{"formula": "FrAgPS3", "sg": "C2/m", "xc": "r²SCAN+rVV10", "field gradient Vzz (Fr) [×10²¹ V/m²]": 13.6, "field gradient's asymmetry (Fr)": 0.65, "field gradient Vzz (Ag) [×10²¹ V/m²]": -23.0, "field gradient's asymmetry (Ag)": 0.15, "field gradient Vzz (P) [×10²¹ V/m²]": -1.69, "field gradient's asymmetry (P)": 0.50}
{"formula": "Rh₁₄IrZn", "sg": "Amm2, No. 38", "xc": "r2SCAN", "formation energy [eV/atom]": -0.02}
{"formula": "Sr₃Au₂Ge₂", "sg": "C2/m, No. 12", "xc": "r2SCAN", "colour CIELAB (L*)": 73, "colour CIELAB (a*)": -4, "colour CIELAB (b*)": -3, "colour CIELAB (C*)": 5}
{"formula": "Ta₃Nb₄Au", "sg": "Pmmm, No. 47", "xc": "r2SCAN", "plasma frequency [eV]": 5.07, "rms Fermi velocity [×10⁵ m/s]": 4.40, "resistivity times mean free path [×10⁻¹⁶ Ω m²]": 9.17, "lowest plasma frequency [eV]": 4.55, "highest plasma frequency [eV]": 5.73, "resistivity times mean free path along best axis [×10⁻¹⁶ Ω m²]": 7.23}